{"formula": "tetragonal hafnium nitride (Hf4N3)", "sg": "#139", "case": "phosphorus atom occupying a nitrogen lattice site (P_N) (site 1 of 2), with 16.7% phosphorus", "xc": "AM05", "DOS within ~0.4 eV of E_F [states/eV per atom]": 0.453}
{"formula": "hexagonal strontium digallide (SrGa2)", "sg": "#191", "xc": "PBE", "DOS within ~0.4 eV of E_F [states/eV per atom]": 0.426}
{"formula": "NiAs-type PbPt(11-20) slab", "case": "4.3 Å thick", "xc": "PBEsol", "DOS within ~0.4 eV of E_F [states/eV per atom]": 0.423}
{"formula": "trigonal Al4N3P", "sg": "#156", "case": "germanium atom occupying a phosphorus lattice site (Ge_P), sublattice concentration 1/4", "xc": "PBEsol", "DOS within ~0.4 eV of E_F [states/eV per atom]": 0.121}
{"formula": "orthorhombic sodium aluminum silicide (NaAlSi)", "sg": "#67", "case": "at a (110) biaxial strain of -1%", "xc": "rSCAN", "DOS within ~0.4 eV of E_F [states/eV per atom]": 0.105}
{"formula": "W2MoN3", "sg": "Amm2", "case": "P substituting for N (next to 4 Mo and 2 W), under +1% of biaxial strain in the (001) plane ({10-10} on the underlying hexagonal axes), 16.7% P", "xc": "LDA", "DOS within ~0.4 eV of E_F [states/eV per atom]": 0.510}
{"formula": "hexagonal intermetallic RuPt", "sg": "#187", "xc": "r2SCAN", "DOS within ~0.4 eV of E_F [states/eV per atom]": 1.360}
{"formula": "tetragonal Th2AsPTe2", "sg": "#115", "xc": "r²SCAN+SOC", "DOS within ~0.4 eV of E_F [states/eV per atom]": 0.239, "E_mix (ref. ThAsTe and ThPTe, both P4/nmm) [meV atom⁻¹]": 5.098}
{"formula": "NbMoSe4", "sg": "P-6m2", "case": "neutral Mo-on-Nb antisite, 24-atom cell", "xc": "PBE+D3(BJ)", "remark": "doubtful", "DOS within ~0.4 eV of E_F [states/eV per atom]": 0.312}
{"formula": "C14 Laves phase Cu3Mg2Si", "xc": "PBEsol", "DOS within ~0.4 eV of E_F [states/eV per atom]": 0.230}
{"formula": "In2SbBi", "case": "sheet", "xc": "r2SCAN", "remark": "doubtful", "DOS within ~0.4 eV of E_F [states/eV per atom]": 0.232}
{"formula": "rhombohedral intermetallic MgAu2PbSn2", "sg": "#160", "xc": "PBE", "DOS within ~0.4 eV of E_F [states/eV per atom]": 0.396}
{"formula": "CsNa3", "sg": "P4/mmm", "xc": "SCAN", "DOS within ~0.4 eV of E_F [states/eV per atom]": 0.672}
{"formula": "trigonal intermetallic AgCuAl3", "sg": "#156", "xc": "PBEsol", "DOS within ~0.4 eV of E_F [states/eV per atom]": 0.299}
{"formula": "trigonal WNbS3Se", "sg": "#156", "case": "neutral hydrogen in an interstitial position (H_i), 24 atoms per supercell", "xc": "vdW-DF", "DOS within ~0.4 eV of E_F [states/eV per atom]": 0.287}
{"formula": "hexagonal niobium tungsten sulfide (NbWS4)", "sg": "#187", "xc": "r²SCAN+D3(BJ)", "DOS within ~0.4 eV of E_F [states/eV per atom]": 0.351}
{"formula": "cubic intermetallic LaAg", "sg": "#221", "xc": "PBE", "DOS within ~0.4 eV of E_F [states/eV per atom]": 1.097}
{"formula": "Hf6C5", "sg": "C2/m", "case": "neutral H interstitial, 33-atom cell", "xc": "LDA", "DOS within ~0.4 eV of E_F [states/eV per atom]": 0.242}
{"formula": "trigonal nickel copper antimonide (NiCuSb2)", "sg": "#164", "case": "aluminum atom occupying a nickel lattice site (Al_Ni), with 11.1% aluminum", "xc": "LDA", "DOS within ~0.4 eV of E_F [states/eV per atom]": 0.396}
{"formula": "anti-ThCr2Si2-type BiLa2O2", "case": "neutral hydrogen in an interstitial position (H_i), 25 atoms per supercell", "xc": "SCAN", "DOS within ~0.4 eV of E_F [states/eV per atom]": 0.122}
{"formula": "hexagonal tantalum tungsten selenide (TaW3Se8)", "sg": "#187", "case": "neutral antisite selenium on the tungsten sublattice (Se_W) (site 2 of 2), 36 atoms per supercell", "xc": "rev-vdW-DF2", "DOS within ~0.4 eV of E_F [states/eV per atom]": 0.297}
{"formula": "orthorhombic NbPS", "sg": "#71", "case": "neutral phosphorus self-interstitial (P_i), 30 atoms per supercell", "xc": "PBEsol", "DOS within ~0.4 eV of E_F [states/eV per atom]": 0.435}
{"formula": "trigonal indium gallium telluride (In2GaTe3)", "sg": "#164", "case": "neutral antisite tellurium on the indium sublattice (Te_In), 24 atoms per supercell", "xc": "PBE", "DOS within ~0.4 eV of E_F [states/eV per atom]": 0.443}
{"formula": "trigonal SnSi3C2Ge2", "sg": "#156", "case": "antimony atom occupying a tin lattice site (Sb_Sn), sublattice concentration 1/4", "xc": "LDA", "DOS within ~0.4 eV of E_F [states/eV per atom]": 0.164}